Computed values

## amorphous gallium-zinc oxide (2:1 Ga:Zn), Ga atom (neighbours O at 1.87, 1.92, 1.96 and 2.08 Å; H at 1.61 Å; nearest metal Zn at 2.86 Å; 1.61 Å from the defect) at an O vacancy with one H 2.5 Å away (charge -1; as H on metal; the missing O was bonded to 2 Ga and 2 Zn; the metals nearest to the vacant site are Zn at 1.6 Å, Ga at 2.1 Å, Ga at 2.2 Å, Zn at 2.4 Å and Ga at 3.6 Å)
r2SCAN ΔSCF results
remark: not checked against measurements; a learned potential made the glass; metals trap two of the electrons; without the cell's charged background, about 0.2 eV higher per unit of positive charge
ΔBE(Ga 2p) relative to the Ga mean in the defect-free film: -0.71 eV

## amorphous In-Ga oxide (In:Ga = 1:1), Ga atom (neighbours O at 1.86, 1.94, 1.94, 1.97 and 1.99 Å; nearest metal Ga at 2.97 Å), defect-free, quenched sample 6
LAK ΔSCF on r2SCAN geometries results
remark: not checked against measurements; a learned potential made the glass
ΔBE(Ga 2p) relative to the Ga mean in the defect-free film: 0.13 eV

## amorphous gallium-zinc oxide (1:1 Ga:Zn), Ga atom (with a share of the trapped electrons; neighbours O at 1.83, 1.87 and 1.92 Å; nearest metal Zn at 2.48 Å; 1.68 Å from the defect) at an O vacancy (charge 0; the missing O was bonded to 1 Ga and 2 Zn; nearest metals Zn at 1.4 Å, Ga at 1.7 Å, Zn at 1.9 Å, Ga at 3.1 Å and Ga at 3.4 Å)
LAK ΔSCF on r2SCAN geometries results
remark: not checked against measurements; a learned potential made the glass
ΔBE(Ga 2p) relative to the Ga mean in the defect-free film: -0.44 eV

## amorphous indium-gallium oxide (1:5 In:Ga), Ga atom (neighbours O at 1.81, 1.82, 1.82 and 1.90 Å; nearest metal Ga at 2.67 Å; 2.28 Å from the defect) at interstitial H (charge +1; as a hydroxyl; nearest metals Ga at 2.3 Å, In at 2.6 Å, Ga at 2.7 Å, In at 2.9 Å and In at 2.9 Å)
LAK ΔSCF on r2SCAN geometries results
remark: not checked against measurements; a learned potential made the glass; without the cell's charged background, about 0.2 eV higher per unit of positive charge
ΔBE(Ga 2p) relative to the Ga mean in the defect-free film: 0.35 eV

## SiO$_{2}$ on polar GaN surfaces, Ga atom (bonded to 3 N at 1.85 to 1.87 Å; 0.0 Å from the defect's centre; 1.1 Å into the GaN from the interface at the Ga face (0001) of GaN) at a Ga dangling bond (backed by three N) (charge +1; 1.1 Å into the GaN from the interface at the Ga face (0001) of GaN) in a stack
PBEsol ΔSCF on HSE06 geometries results
remark: atoms' shifts narrowly missed their lab check; one small model of the interface
Ga 2p core-level shift relative to the mean binding energy inside defect-free GaN: 1.20 eV
Ga 2p initial-state shift with respect to the average binding energy in the interior of the GaN without the defect: 1.19 eV
Ga 2p final-state shift vs. the average peak position in the interior of the pristine GaN: 0.01 eV

## amorphous In-Ga-Zn oxide (In:Ga:Zn = 3:2:1), Ga atom (neighbours O at 1.81, 1.85 and 1.93 Å; H at 1.66 Å; nearest metal In at 3.16 Å; 1.66 Å from the defect) at an O vacancy holding one H (charge +1; as H on metal; the missing O was bonded to 2 In, 1 Ga and 1 Zn; nearest metals Ga at 1.9 Å, Zn at 2.1 Å, In at 2.3 Å, In at 2.7 Å and In at 3.2 Å)
LAK ΔSCF on r2SCAN geometries results
remark: not checked against measurements; a learned potential made the glass; without the cell's charged background, about 0.2 eV higher per unit of positive charge
ΔBE(Ga 2p) relative to the Ga mean in the defect-free film: 0.24 eV

## a-In–Ga–Zn–O with cation ratio In:Ga:Zn = 1:3:6, Ga atom (neighbours O at 1.80, 1.81, 1.85 and 1.86 Å; nearest metal Zn at 2.97 Å; 2.17 Å from the defect) at interstitial H (charge +1; as a hydroxyl; nearest metals Ga at 2.2 Å, Zn at 2.3 Å, Zn at 2.3 Å, Zn at 2.7 Å and Zn at 2.8 Å)
HSE06 ΔSCF on r2SCAN geometries results
remark: not checked against measurements; a learned potential made the glass; includes a lasting rearrangement of the glass; without the cell's charged background, about 0.2 eV higher per unit of positive charge
ΔBE(Ga 2p) relative to the Ga mean in the defect-free film: 0.08 eV

## a-In–Ga–Zn–O with cation ratio In:Ga:Zn = 2:3:1, Ga atom (with a share of the trapped electrons; neighbours O at 1.86, 1.90 and 1.93 Å; nearest metal In at 2.69 Å; 4.2 Å from the defect) at an O vacancy holding one H (charge -1; as H on metal; the missing O was bonded to 1 In, 1 Ga and 2 Zn; nearest metals Zn at 1.8 Å, Zn at 1.9 Å, Ga at 2.1 Å, In at 2.4 Å and In at 3.4 Å)
LAK ΔSCF on r2SCAN geometries results
remark: not checked against measurements; a learned potential made the glass; metals trap two of the electrons, and in HSE06 such forms are almost never as stable as charge +1; without the cell's charged background, about 0.2 eV higher per unit of positive charge
ΔBE(Ga 2p) relative to the Ga mean in the defect-free film: -0.63 eV

## zinc-blende GaP [F-43m], Hf on Ga's site, charge +1, atom: Ga with 4 P at 2.35 to 2.39 Å, 3.9 Å from the defect
PBEsol ΔSCF on r2SCAN geometries results
remark: such values missed their lab check, which had only other elements; one k-point can split like atoms by about 0.3 eV
ΔE$_{B}$(Ga 2p) relative to the perfect crystal: 0.32 eV

## amorphous In-Ga-Zn oxide (In:Ga:Zn = 1:4:1), nearest metal to an H on metal at an O vacancy holding one H (charge -1; with two electrons trapped on metals)
r2SCAN ΔSCF results
remark: not checked against measurements; a learned potential made the glass; without the cell's charged background, about 0.2 eV higher per unit of positive charge; some sites may ionize in a larger cell; some sites include a lasting rearrangement of the glass; most sites are probably less stable than at charge +1
mean Ga 2p core-level binding-energy shift over 19 Ga sites (relative to the Ga mean in the defect-free film): -0.26 eV
lowest Ga 2p chemical shift from the mean gallium binding energy in the defect-free film (19 sites where the atom is gallium): -0.74 eV
Ga 2p core-level binding energy shift relative to the Ga average in the defect-free film (maximum over 19 sites where the atom is Ga): 0.34 eV
Ga 2p core-level shift (CLS) from the mean Ga 2p binding energy of the defect-free film, averaged over the 13 sites with 3 O and 1 H nearest neighbours: -0.22 eV
Ga 2p core-level shift (CLS) from the mean Ga 2p binding energy of the defect-free film, averaged over the 6 sites with 4 O and 1 H nearest neighbours: -0.34 eV
mean Zn 2p core-level binding-energy shift over 6 Zn sites (relative to the Zn mean in the defect-free film): 0.02 eV